{"compound": "Ag2SnGeBr6", "space_group": "R3", "method": "r2SCAN+rVV10", "m_e* [mₑ]": 0.85}
{"compound": "SrYAuS3", "space_group": "P21/m", "method": "DFT-r2SCAN", "mean atomic volume [Å³/atom]": 23.6}
{"compound": "Sr4SnSi3", "space_group": "Pmm2", "system": "119Sn Mössbauer spectrum", "method": "DFT-r2SCAN", "isomeric shift of Sn referred to CaSnO3 or SnO2 [mm/s]": 1.87, "Sn quadrupole splitting [mm/s]": 1.58, "tin electric field gradient (V_zz) [×10²¹ V/m²]": -18.1, "Sn quadrupolar asymmetry parameter η_Q": 0.57}
{"compound": "La2Ag3In4Al", "space_group": "P-4m2", "method": "DFT-r2SCAN", "mean net atomic charge of La from Bader analysis [e]": 1.53, "mean net atomic charge of Ag from Bader analysis [e]": -0.76, "mean net atomic charge of In from Bader analysis [e]": -0.32, "mean net atomic charge of Al from Bader analysis [e]": 0.50}
{"compound": "Ac3PtO6", "space_group": "P2/m", "method": "DFT-HSE06", "magnitude of the largest Pt magnetic moment within atomic spheres [μ_B]": 0.47}
{"compound": "Ca3Pt2In", "space_group": "Immm", "method": "DFT-r2SCAN", "enthalpy of formation [eV per atom]": -0.80}
{"compound": "CaAuGaAl2", "space_group": "I4mm", "method": "DFT-r2SCAN", "unscreened Drude plasma energy [eV]": 5.40, "minimum unscreened ħω_p over polarizations [eV]": 5.32, "lowest plasmon energy [eV]": 13.19, "solar absorptivity of the opaque material [%]": 42, "light transmittance τ_v of a 10 nm layer [%]": 15, "hyperbolic bandwidth [eV]": 0.00}
{"compound": "Y6FeSn2", "space_group": "P-62m", "method": "DFT-r2SCAN", "DOS at the Fermi level (SOC included) [per eV per atom]": 0.33}
{"compound": "Hf8C4ON3", "space_group": "R-3m", "method": "DFT-r2SCAN", "worst-axis resistivity scaling figure of merit ρ_0 × λ [×10⁻¹⁶ Ω m²]": 17.6}
{"compound": "FeIr5In4", "space_group": "P4/mmm", "method": "DFT-r2SCAN", "mean net atomic charge of Fe from Bader analysis [e]": 0.89, "mean net atomic charge of Ir from Bader analysis [e]": -0.88, "mean net atomic charge of In from Bader analysis [e]": 0.88}
{"compound": "Ba2Zn3InAl4", "space_group": "P-4m2", "method": "DFT-r2SCAN", "real dielectric function ε_1(633 nm)": -1.4, "dielectric loss factor ε″ at 633 nm wavelength": 24}
{"compound": "Zr3TiRh2", "space_group": "P4mm", "method": "DFT-r2SCAN", "G [GPa]": 55.4, "Young's modulus (Y) [GPa]": 148, "Poisson's coefficient ν": 0.33, "mass density [g/cc]": 7.99, "bulk modulus under hydrostatic loading [GPa]": 146, "universal anisotropy index (5G_V/G_R + K_V/K_R − 6)": 0.15}
{"compound": "BaMnCoAs2", "space_group": "I-4m2", "method": "DFT-r2SCAN", "orbital-resolved DOS at E_F for Ba 5d (eV⁻¹ per Ba atom)": 0.049, "orbital-resolved DOS at E_F for Mn 3d (eV⁻¹ per Mn atom)": 0.11, "orbital-resolved DOS at E_F for Co 3d (eV⁻¹ per Co atom)": 0.24, "orbital-resolved DOS at E_F for As 4s (eV⁻¹ per As atom)": 0.004, "orbital-resolved DOS at E_F for As 4p (eV⁻¹ per As atom)": 0.12}
{"compound": "BaSc2Pt2", "space_group": "I4/mmm", "method": "DFT-r2SCAN", "plasma frequency [eV]": 2.74, "RMS Fermi velocity [×10⁵ m/s]": 3.15, "λ × ρ_0 [×10⁻¹⁶ Ω m²]": 24.9, "smallest principal plasma frequency [eV]": 2.11, "maximum plasma energy ħω_p [eV]": 3.01, "resistivity scaling figure of merit ρλ for the best axis [×10⁻¹⁶ Ω m²]": 22.2}
{"compound": "Cr3Al2B2", "space_group": "Cmmm", "method": "DFT-r2SCAN", "G [GPa]": 134, "Young's modulus (Y) [GPa]": 314, "Poisson's coefficient ν": 0.17, "mass density [g/cc]": 5.08, "bulk modulus under hydrostatic loading [GPa]": 158, "universal anisotropy index (5G_V/G_R + K_V/K_R − 6)": 0.48}
{"compound": "La2IrPt", "space_group": "P-3m1", "method": "DFT-r2SCAN", "dip position in the reflection spectrum [nm]": 620, "R_min at the reflectivity dip [%]": 31}
{"compound": "Cs4U3Si4O17", "space_group": "Cm", "method": "r2SCAN+U", "enthalpy of formation [eV per atom]": -3.14}
{"compound": "LuCoGa5", "space_group": "P4/mmm", "method": "DFT-r2SCAN", "worst-axis resistivity scaling figure of merit ρ_0 × λ [×10⁻¹⁶ Ω m²]": 26.6}
{"compound": "Y2PdGa", "space_group": "Amm2", "method": "DFT-r2SCAN", "palladium electric field gradient (V_zz) [×10²¹ V/m²]": 12.2, "Pd quadrupolar asymmetry parameter η_Q": 0.06, "size of the Pd NMR quadrupolar coupling C_Q [MHz]": 195, "Pd NQR frequency ν_NQR (highest line) [MHz]": 58.4, "gallium electric field gradient (V_zz) [×10²¹ V/m²]": 6.50, "Ga quadrupolar asymmetry parameter η_Q": 0.19}
{"compound": "CaNbAl11", "space_group": "C2/m", "method": "DFT-r2SCAN", "real dielectric function ε_1(633 nm)": -14, "dielectric loss factor ε″ at 633 nm wavelength": 39}
{"compound": "V15MoFe4", "space_group": "P4/mmm", "method": "DFT-r2SCAN", "volume magnetization μ_0M [T]": 0.043, "spin polarization at E_F [%]": 20}
{"compound": "MgIn6Ga8", "space_group": "R-3", "method": "DFT-r2SCAN", "enthalpy of formation [eV per atom]": 0.04}
{"compound": "CuCoIrS4", "space_group": "Imma", "method": "DFT-r2SCAN", "enthalpy of formation [eV per atom]": -0.50}
{"compound": "CsCdPdF5", "space_group": "Imma", "method": "DFT-r2SCAN", "average Bader volume of Cs [Å³]": 35.6, "average Bader volume of Cd [Å³]": 14.3, "average Bader volume of Pd [Å³]": 17.9, "average Bader volume of F [Å³]": 15.0}